Simulation summary

- H-terminated Ge(110) (one H per surface Ge atom), etch step (*Ge)(*GeH)2GeH + HCl(g) → (*Ge)(*GeH)GeHCl + *GeH2 (HCl breaking the Ge-Ge chain bond), in-plane cell area of 1.36 nm²: HSE06-D3(BJ)//r²SCAN+rVV10 (remark: not checked against measurements) reactant adsorption energy (negative if bound) -0.18 eV, reaction energy ΔEr (product relative to isolated reactants) 0.39 eV
- amorphous WO3 with 4.1 OH/nm² (model of the native oxide on W), reaction O-H* + Ru(C6H6)(chd) → O-Ru(chd)(C6H6·H)* (Ru(C6H6)(chd) = (benzene)(1,3-cyclohexadiene)ruthenium), supercell area of 1.46 nm²: optB88-vdW//r²SCAN+rVV10 (remark: r2SCAN+rVV10 missed its lab check on barriers; a lower path may exist; one patch of a glass that a learned potential made) energy barrier with respect to the adsorbed state 1.04 eV, TS energy relative to separated reactants -0.11 eV